HSE06 gives a vacancy on the C site near the SiO2-on-4H-SiC(1-100) interface (at a depth of 1.2 Å in the 4H-SiC from interface 2, site bound to 4 Si) (remark: one site in one model; the carrier is trapped on other atoms nearby; involves a charge that breaks a bond of the interface's own; this method missed its lab check) an E_t − E_v (0/-2), 4H-SiC of 2.78 eV, a (0/-2) level below E_C of 4H-SiC of 0.35 eV, a defect level (0/-2) above E_V of a-SiO2 of 5.28 eV and a CTL (0/-2) depth below the a-SiO2 CBM of 2.19 eV.